Task: estimate the DFT-r2SCAN result for stannite copper cobalt tin selenide (001) (a half-occupied layer of Cu termination above 2 Se).
Answer: outward shift δz of outer Cu atoms with respect to mid-slab -1.22 Å

Task: estimate the DFT-r2SCAN result for SrZn₂Sn₂ (100) (space group P2₁/m) (Zn termination above SrZnSn).
Answer: outward shift δz of outer Zn atoms with respect to mid-slab -0.34 Å

Q: What does DFT-r2SCAN give for Ba₃Ge₂B₆O₁₆ (011) (space group P1̄) (a half-occupied layer of Ba termination above B)?
A: The outward shift δz of outer Ba atoms with respect to mid-slab is -0.21 Å.

Task: estimate the DFT-r2SCAN result for MAB phase manganese aluminum boride (110) (Mn termination above B).
Answer: outward shift δz of outer Mn atoms with respect to mid-slab 0.07 Å